Relaxed structures from a DFT study of (benzene)(1,3-cyclohexadiene)ruthenium adsorbed on Si(100)-(2×1), with one Cl on each dimer atom

They can include metastable forms and reference structures, such as a clean host or a free molecule. Learned potentials proposed many of the starting structures, and made any amorphous part.

A slab (C12Cl8H30RuSi56), relaxed in r2SCAN+rVV10 with the first 32 atoms held:
107
Lattice="10.8715 0 0 0 10.8715 0 0 0 32" pbc="T T F"
H 0.805 0.805 5.004
H 6.24 0.804 5
H 1.913 1.913 5.004
H 7.35 1.914 5
H 3.523 3.523 5.004
H 8.958 3.522 5
H 4.63 4.63 5.004
H 10.068 4.632 5
H 0.804 6.24 5
H 6.241 6.241 5.004
H 7.348 7.348 5.004
H 1.914 7.35 5
H 3.522 8.958 5
H 8.959 8.959 5.004
H 4.632 10.068 5
H 10.066 10.066 5.004
Si 0 0 5.927
Si 5.436 0 5.927
Si 2.718 2.718 5.927
Si 8.154 2.718 5.927
Si 0 5.436 5.927
Si 5.436 5.436 5.927
Si 2.718 8.154 5.927
Si 8.154 8.154 5.927
Si 4.077 1.359 7.286
Si 9.513 1.359 7.286
Si 1.359 4.077 7.286
Si 6.795 4.077 7.286
Si 4.077 6.795 7.286
Si 9.513 6.795 7.286
Si 1.359 9.513 7.286
Si 6.795 9.513 7.286
Si 8.132 0.022 8.642
Si 5.457 2.697 8.642
Si 10.85 2.74 8.643
Si 8.175 5.415 8.643
Si 2.696 5.458 8.642
Si 0.022 8.132 8.642
Si 5.414 8.176 8.642
Si 2.74 10.851 8.643
Si 1.36 1.36 9.923
Si 4.078 4.078 9.922
Si 6.795 6.796 9.922
Si 9.511 9.512 9.921
Si 6.795 1.36 10.076
Si 9.513 4.078 10.077
Si 1.359 6.795 10.076
Si 4.077 9.513 10.077
Si 2.719 2.72 11.243
Si 5.436 5.438 11.243
Si 8.154 8.155 11.245
Si 10.87 10.87 11.24
Si 5.436 0.001 11.473
Si 8.153 2.72 11.472
Si 0.001 5.437 11.474
Si 2.719 8.153 11.473
Si 9.577 1.293 12.719
Si 4.014 1.429 12.723
Si 1.428 4.014 12.724
Si 6.729 4.145 12.723
Si 4.143 6.73 12.725
Si 9.447 6.861 12.725
Si 6.859 9.448 12.725
Si 1.292 9.578 12.719
Si 2.216 0.502 13.928
Si 0.502 2.215 13.928
Si 4.936 3.224 13.936
Si 3.223 4.934 13.94
Si 7.65 5.94 13.938
Si 5.939 7.651 13.938
Si 10.368 8.66 13.934
Si 8.657 10.37 13.933
Cl 5.452 2.724 15.866
Cl 10.849 2.725 15.856
Cl 2.722 5.439 15.873
Cl 8.147 5.448 15.876
Cl 5.445 8.148 15.876
Cl 10.86 8.165 15.876
Cl 2.72 10.853 15.857
Cl 8.16 10.864 15.874
H 2.606 2.606 17.118
H 10.841 0.043 17.317
C 2.714 2.683 18.193
C 0.148 0.104 18.383
H 4.261 1.137 18.409
H 1.65 9.409 18.398
H 1.033 3.971 18.52
H 9.671 1.772 18.673
C 3.633 1.866 18.912
C 1.867 3.482 19.022
C 1.101 10.13 18.994
C 10.351 1.08 19.155
Ru 1.642 1.376 19.488
H 2.947 5.159 19.823
C 2.451 4.25 20.19
C 3.534 1.995 20.334
C 1.357 10.245 20.382
C 10.575 1.173 20.56
H 1.639 4.587 20.839
H 2.118 9.63 20.844
H 4.075 1.257 20.922
C 3.436 3.368 20.969
H 4.431 3.832 21.006
H 10.062 1.925 21.145
C 0.639 0.317 21.169
H 3.113 3.257 22.007
H 0.857 0.415 22.224
